Computed values

1. rhombohedral Rb8HBr3Cl4 (R-3m, #166): r²SCAN+rVV10 formation energy -1.90 eV per atom
2. orthorhombic Ba3Ag3In2 (Cmcm, #63): r2SCAN formation energy -0.36 eV per atom
3. tetragonal Ba2Au3ZnBi4 (P-4m2, #115): r²SCAN+rVV10 formation energy -0.53 eV per atom
4. orthorhombic Sc3ZnAl (Cmcm, #63): r2SCAN formation energy -0.35 eV per atom
5. triclinic Na2CeNpBr8 (P-1, #2): r²SCAN+U formation energy -1.97 eV per atom
6. orthorhombic CsLiLa2Se4 (Cmcm, #63): r²SCAN+rVV10 formation energy -2.06 eV per atom
7. orthorhombic LiPaGeS4 (Imma, #74): r2SCAN formation energy -1.27 eV per atom
8. CaAuZnAl2 (I4mm): r2SCAN formation energy -0.53 eV per atom
9. hexagonal La3RhGa3Ge2 (P-62m, #189): r2SCAN formation energy -0.84 eV per atom
10. tetragonal Sr2Rh4PdSb3 (P-4m2, #115): r2SCAN formation energy -0.69 eV per atom
11. monoclinic Zr4In5Ga2 (P2/m, #10): r2SCAN formation energy -0.43 eV per atom
12. tetragonal K2PaPuO6 (P4/mmm, #123): r²SCAN+U formation energy -3.11 eV per atom
13. tetragonal SrTiPt2Al (I-4m2, #119): r2SCAN formation energy -0.95 eV per atom
14. cubic K2LiUBr6 (Fm-3m, #225): r²SCAN+U formation energy -1.82 eV per atom
15. rhombohedral Y4PdCu2Zn (R-3m, #166): r2SCAN formation energy -0.43 eV per atom
16. tetragonal Sc5Mg2Ni2Pd (P4/mbm, #127): r2SCAN formation energy -0.40 eV per atom
17. monoclinic KZn2Cl5 (P2_1/m, #11): r²SCAN+rVV10 formation energy -1.62 eV per atom
18. tetragonal TiFePt2 (P4/mmm, #123): r2SCAN formation energy -0.76 eV per atom
19. monoclinic Tl3BiSc2Se6 (C2/m, #12): r²SCAN+rVV10 formation energy -1.13 eV per atom
20. tetragonal Mg5Rh4Ag (P4/mmm, #123): r2SCAN formation energy -0.44 eV per atom
21. triclinic C15H14BrNO2 (P-1, #2): r²SCAN+rVV10 formation energy -0.14 eV per atom
22. cubic Sc2MgRh (Fm-3m, #225): r2SCAN formation energy -0.47 eV per atom
23. triclinic C14H28Cu2O20 (P-1, #2): r²SCAN+rVV10 formation energy -0.80 eV per atom
24. orthorhombic Ni6AlB3 (Cmc2_1, #36): r2SCAN formation energy -0.29 eV per atom
25. orthorhombic HfNiCu (Cmmm, #65): r2SCAN formation energy -0.31 eV per atom
26. hexagonal Zr6IrP2 (P-62m, #189): r2SCAN formation energy -0.98 eV per atom
27. monoclinic Tl2RhF5 (C2/c, #15): r2SCAN formation energy -1.92 eV per atom
28. monoclinic ScZn5 (C2/m, #12): r2SCAN formation energy -0.24 eV per atom
29. rhombohedral NiSc2GeO6 (R3, #146): r²SCAN+U formation energy -2.76 eV per atom
30. Mn3SeS3 (I-43m): r2SCAN formation energy -0.91 eV per atom
31. triclinic C11H15ClN4O (P-1, #2): r²SCAN+rVV10 formation energy -0.19 eV per atom
32. monoclinic C23H15BrO (P2_1, #4): r²SCAN+rVV10 formation energy -0.01 eV per atom